Calculated properties

Q: What does r²SCAN+rVV10 give for rocksalt-structured GaN with 4.17% of its cation sites taken by Zn and 4.17% by Zr (zero pressure, one Ga44Zn2Zr2N48 SQS)?
A: The mean Ga charge state from Bader partitioning, positive for electron loss is 1.75 e, the mean Zr charge state from Bader partitioning, positive for electron loss is 2.41 e, the mean Zn charge state from Bader partitioning, positive for electron loss is 1.21 e and the mean N charge state from Bader partitioning, positive for electron loss is -1.76 e.

Task: estimate the r²SCAN+rVV10 result for zinc blende GaN co-doped with 25% Zn and 12.5% Nb on the cation sites (zero pressure, one Ga30Zn12Nb6N48 SQS).
Answer: mean Ga charge state from Bader partitioning, positive for electron loss 1.64 e, mean Nb charge state from Bader partitioning, positive for electron loss 2.33 e, mean Zn charge state from Bader partitioning, positive for electron loss 1.11 e and mean N charge state from Bader partitioning, positive for electron loss -1.60 e

Task: estimate the r²SCAN+rVV10 result for wurtzite-structure GaN with 8.33% of its cation sites occupied by B ((0001) film, equibiaxial strain -2%, one SQS realization, cell contents Ga44B4N48).
Answer: mean Ga charge state from Bader partitioning, positive for electron loss 1.67 e, mean B charge state from Bader partitioning, positive for electron loss 2.22 e and mean N charge state from Bader partitioning, positive for electron loss -1.72 e

Q: What does r²SCAN+rVV10 give for Be and Sn co-doped wurtzite GaN (25% and 25% of cation sites, respectively) (zero pressure, one Ga24Be12Sn12N48 SQS)?
A: The mean Ga charge state from Bader partitioning, positive for electron loss is 1.64 e, the mean Be charge state from Bader partitioning, positive for electron loss is 1.73 e, the mean Sn charge state from Bader partitioning, positive for electron loss is 2.02 e and the mean N charge state from Bader partitioning, positive for electron loss is -1.76 e.

Task: estimate the r²SCAN+rVV10 result for layered hexagonal (held flat) GaN with Gd on 25% of the cation sites (stress-free, one quasi-random Ga36Gd12N48 cell).
Answer: mean Ga charge state from Bader partitioning, positive for electron loss 1.64 e, mean Gd charge state from Bader partitioning, positive for electron loss 1.90 e and mean N charge state from Bader partitioning, positive for electron loss -1.70 e

Q: What does r²SCAN+rVV10 give for (Be, O)-codoped GaN in the layered hexagonal structure (buckling fixed at zero, 2.08% cation and 2.08% anion substitution, respectively) (zero pressure, one Ga47BeN47O SQS)?
A: The mean Ga charge state from Bader partitioning, positive for electron loss is 1.71 e, the mean Be charge state from Bader partitioning, positive for electron loss is 1.75 e, the mean N charge state from Bader partitioning, positive for electron loss is -1.71 e and the mean O charge state from Bader partitioning, positive for electron loss is -1.47 e.

Q: What does r²SCAN+rVV10 give for wurtzite GaN ((0001) film at 0% biaxial strain)?
A: The mean Ga charge state from Bader partitioning, positive for electron loss is 1.67 e and the mean N charge state from Bader partitioning, positive for electron loss is -1.67 e.

Task: estimate the r²SCAN+rVV10 result for (Zn, O)-codoped GaN in the layered hexagonal structure (buckling fixed at zero, 8.33% cation and 8.33% anion substitution, respectively) (zero pressure, one Ga44Zn4N44O4 SQS).
Answer: mean Ga charge state from Bader partitioning, positive for electron loss 1.72 e, mean Zn charge state from Bader partitioning, positive for electron loss 1.19 e, mean N charge state from Bader partitioning, positive for electron loss -1.70 e and mean O charge state from Bader partitioning, positive for electron loss -1.35 e